Simulation summary

crystal, space group, system, theory, remark, result
gas-phase dissociation SMe → H2CS + H, -, parent molecule: methanethiyl radical, B2GP-PLYP-D3(BJ)//ωB97X-D3(BJ), not checked against measurements, bond dissociation energy at 0 K 2.20 eV
oxygen vacancy in amorphous In2O3, -, site-averaged, HISS + transition-state theory with r²SCAN prefactors, a learned potential made the glass; not checked against measurements, "log10 of the lowest-barrier hop's rate per second (charge +2, the vacancy moves, at 100 °C) 3.9; log10 of the lowest-barrier hop's rate per second (charge +2, the vacancy moves, at 250 °C) 6.4; log10 of the lowest-barrier hop's rate per second (charge +2, the vacancy moves, at 400 °C) 7.8"
clean MgO(100), -, "ligand transfer O* + SO2Cl2 → O-SO2Cl* + Cl*, which hands Cl to a top Mg atom (originally bonded to 5 O), surface unit cell of 1.41 nm²", HSE06-D3(BJ)//r²SCAN+rVV10, not checked against measurements; the ligand ends on another atom, reaction energy (from the separated reactants to the product) -2.04 eV
BuSH adsorbed on bare Co(0001), -, "molecular adsorbate, areal density 1.19 nm⁻²", r²SCAN+rVV10, "at best metastable, as a reacted form is lower in r2SCAN+rVV10", net Bader charge on the adsorbate -0.09 e; work function change on adsorption -1.38 eV; magnitude of the adsorbate's Hirshfeld spin moment 0.05 μB
surface reaction NH2NH_ads → NH2_ads + NH_ads over Rh(111), -, -, rev-vdW-DF2, not checked against measurements, reaction energy (each species adsorbed separately) -1.18 eV
amorphous 5:1:3 indium-gallium-zinc oxide, -, "mean spectrum of 8 random O atoms, defect-free, melt-quenched sample 3, broadened by 1 eV, energy scale aligned to the experimental peak of ZnO", r²SCAN with half a core hole, not checked against measurements; a learned potential made the glass, peak cross-section of the O K-edge absorption (1st of 2 peaks) 0.94 Mb; peak cross-section of the O K-edge absorption (2nd of 2 peaks) 0.83 Mb
"monoclinic Hf0.5Zr0.5O2 (P21/c) alloyed with Sc and Ta at 12.5% and 12.5% of the metal sites, respectively", -, "fully relaxed, single Hf12Zr12Sc4Ta4O64 SQS", r²SCAN+rVV10, -, density 7.860 g/cm³; effective polar phonon frequency 347 cm-1
gaseous InCl2(OMe), -, name: dichloro(methoxo)indium, ωB97M-V//ωB97X-D3(BJ), not checked against measurements, vertical ionization energy 10.37 eV; adiabatic ionization energy 9.50 eV; vertical electron affinity 0.77 eV; adiabatic electron affinity 2.11 eV; anion vertical detachment energy 3.36 eV
"RuAl (CsCl prototype), Σ5 (210)[001] symmetric tilt GB, Si on Al site", -, 1 solute atom per 1.19 nm², RPBE, not checked against measurements, Rice-Wang change in the work of separation per solute atom (negative if embrittling) (solute at its most stable site on either fracture surface) 0.26 eV
a-SiO2 with a surface fluorine concentration of 4.1 at./nm², -, "etch step (*O)SiF3 + CF4(g) → *OCF3 + SiF4(g) (CF4 breaking the last Si-O back bond; once the site has reacted with 1 HF), at the Si atom initially coordinated to three F at 1.56, 1.57 and 1.57 Å and one O at 1.61 Å, breaking the 1.61 Å bond, 1.45 nm² supercell", r²SCAN+rVV10, "one edge is a state of the slab's back; one patch of a glass that a learned potential made; one site of one small amorphous model; the surface is metastable, as it has a lower form", "lowest unoccupied level of the slab (after the step, with any gaseous product gone, relative to vacuum) -2.37 eV"
4H-SiC, #186, "Au at the C position (Au_C), 4H polytype, +3 charge state at the carbon h site", PBEsol (partly with r²SCAN force constants) + T-matrix, "not checked against measurements; the defect's scattering is probably a little low; a weak resonance can come from the cell's size; from a small supercell, whose images affect the defect strongly", resonant phonon-scattering frequency 2.1 THz
free-standing (011) slab of polar orthorhombic (Pca21) Hf0.5Zr0.5O2 with 8 cation layers, -, "polar axis c, Hf and Zr in alternate planes, with 1 × (O replaced by N on the positive face and O replaced by F on the negative face) per 37 Å² cell", r²SCAN+rVV10, not checked against measurements, change from the bulk in the spacing between cation layers 1 and 2 (counted from the polarization's positive face) -27.7 %; change from the bulk in the spacing between cation layers 2 and 3 (counted from the polarization's positive face) 11.8 %; change from the bulk in the spacing between cation layers 3 and 4 (counted from the polarization's positive face) -3.4 %; change from the bulk in the spacing between cation layers 4 and 5 (counted from the polarization's positive face) 2.7 %; change from the bulk in the spacing between cation layers 5 and 6 (counted from the polarization's positive face) -2.2 %; change from the bulk in the spacing between cation layers 6 and 7 (counted from the polarization's positive face) 4.5 %
gas-phase ligand exchange Cu(iPr-amd) + AlH(CH3)2 → CuH + Al(iPr-amd)(CH3)2, -, "iPr-amd: N,N'-diisopropylacetamidinate", ωB97M-V//ωB97X-D3(BJ), -, Eckart tunneling factor at the highest transition state (100 °C) 1; Eckart tunneling factor at the highest transition state (200 °C) 1; Eckart tunneling factor at the highest transition state (300 °C) 1; Eckart tunneling factor at the highest transition state (400 °C) 1
N on O's site in amorphous In-Ga-Zn oxide (In:Ga:Zn = 5:1:6), -, "at an O site originally bonded to In at 1.99 Å, In at 2.19 Å, In at 2.20 Å, In at 2.24 Å", HISS, "a learned potential made the glass; not checked against measurements, and a related check on crystals missed; one site in one model", transition level below conduction band (+1/-1) 1.42 eV; transition level above valence band (+1/-1) 1.53 eV
Al, #225, "substitutional-interstitial Mo-H pair (Mo on the Al site), 108 atoms in the defect-free supercell", PBEsol on rescaled r²SCAN geometries, "not checked against measurements; takes r2SCAN's k-mesh correction, which is too large for this functional; only an order of magnitude, with no vibrational entropy", "log10 of the equilibrium pairing constant (the pairs' concentration over the product of the lone atoms', all per host atom, in dilute solution at 100 °C) 3.7; log10 of the equilibrium pairing constant (the pairs' concentration over the product of the lone atoms', all per host atom, in dilute solution at 400 °C) 2.4"
TaN, #187, "silicon impurity atoms dissolved, chemical potentials bounded by the elemental phases or spontaneous vacancy formation, competing compounds not considered", r2SCAN, this method missed its lab check; may not be converged with the cell's size; this route is in doubt, "equilibrium activation energy of diffusion by N vacancies, from its most stable site (Ta-rich) 6.60 eV; equilibrium activation energy of diffusion by N vacancies, from its most stable site (N-rich) 13.80 eV"